First-principles data

Within PBEsol, orthorhombic MoRb2O4 in #62 is found to have a D_calc of 3.84 g/cc and a formation energy ΔE_cp relative to the most competing phases of 7 meV/atom. When it is measured, the density is 3.831 g/cm³ (II, orthorhombic, Pmcn setting, X-ray powder diffraction).
hexagonal Ga6Sb4O15 in #186 was studied in r2SCAN, where its D_calc equals 5.61 g/cc and its cohesive energy equals 4.53 eV/atom.
2H-NbS2 in P63/mmc was studied in r²SCAN+rVV10, where its D_calc equals 4.45 g/cc and its formation energy ΔE_cp relative to the most competing phases equals -2 meV/atom. In the lab, it shows a density of 4.41 g/cm³ (hexagonal).
orthorhombic Y4N2Te3 in #62 was studied in r2SCAN, where its D_calc equals 5.53 g/cc, its formation energy ΔE_cp relative to the most competing phases equals 20 meV/atom and its cohesive energy equals 5.45 eV/atom.
Within r2SCAN, cubic Be2C in #225 is found to have a D_calc of 2.47 g/cc and a cohesive energy of 5.36 eV/atom. Measurements on Be2C (Fm-3m) find a density of 2.4 g/cm³ and a cohesive energy of 5.12 eV per atom (cubic, atomization energy from thermochemical data at 298 K).
monoclinic Ga3NaO5 in #12 was studied in r2SCAN, where its D_calc equals 5.49 g/cc, its formation energy ΔE_cp relative to the most competing phases equals 16 meV/atom and its cohesive energy equals 4.70 eV/atom.
ZnIn2Se4 in Fd-3m was studied in r²SCAN+rVV10, where its D_calc equals 5.90 g/cc, its formation energy ΔE_cp relative to the most competing phases equals 27 meV/atom and its cohesive energy equals 3.25 eV/atom. Experimentally, ZnIn2Se4 (tetragonal, I-4) has a density of 5.36 g/cm³ (directly measured, not X-ray).
Within r²SCAN+D4, monoclinic ordered Ga0.5Al0.5IrTe4 in #8 is found to have a D_calc of 7.17 g/cc and a formation energy ΔE_cp relative to the most competing phases of 114 meV/atom.
Within r2SCAN, monoclinic ordered Zn2In0.5Al0.5AsSe2 in #5 is found to have a D_calc of 5.06 g/cc, a formation energy ΔE_cp relative to the most competing phases of 26 meV/atom and a cohesive energy of 3.02 eV/atom.
Within r²SCAN+rVV10, D022 Al3V is found to have a D_calc of 3.81 g/cc, a formation energy ΔE_cp relative to the most competing phases of -108 meV/atom, a cohesive energy of 4.37 eV/atom and an electronic DOS g(E_F) of 0.17 per eV per atom.
Within r²SCAN+U, Sr2TaVO6 in I4/m is found to have a D_calc of 6.71 g/cc and a formation energy ΔE_cp relative to the most competing phases of -46 meV/atom.
Within r2SCAN, CsZr14Ga4Si8Bi2 in Immm is found to have a D_calc of 6.58 g/cc, a cohesive energy of 5.45 eV/atom and an electronic DOS g(E_F) of 0.38 per eV per atom.